| crystal | space group | case | functional | remark | axial component of the ⁴⁷Ti hyperfine tensor, (A∥ − a_iso)/2 [MHz] |
|---|---|---|---|---|---|
| monoclinic ZrO2 | P21/c | Ti on Zr's site, charge +2, spin 1, about C1 symmetry, nucleus: Ti with 7 O at 1.89 to 2.17 Å, part of the defect, 2.11 Å from the atom with the most spin | HSE06 hybrid DFT | transition-metal guests' couplings missed their lab check; a lower, rearranged state exists; the orbital term is left out, and may be large | -0.10 |